gaseous NiMe2(tmeda), name: dimethyl(tetramethylethylenediamine)nickel
functional: ωB97M-V//ωB97X-D3(BJ)
Ni 3d weight in the hole orbital created by vertical ionization: 88 %
Ni 4s weight in the hole orbital created by vertical ionization: 8 %
root-mean-square radius of the orbital emptied on vertical ionisation: 0.9 angstrom